Crystal; System; Theory; Remark; Outward dipole moment change Δμ per cell after the reaction step, relative to the surface before it, excluding any gas-phase product [e Å]
a-SiO2 slab with a surface OH concentration of 4.1 per nm²; "reaction O-H* + O-InEt2* → (O)2InEt* + C2H6 (later ligand exchange; following O-H* + InEt3 → O-InEt2* + C2H6; the grafted In is bonded to one O and one OH of the surface), A_cell = 1.45 nm²"; r2SCAN+rVV10; one patch of a glass that a learned potential made; 0.03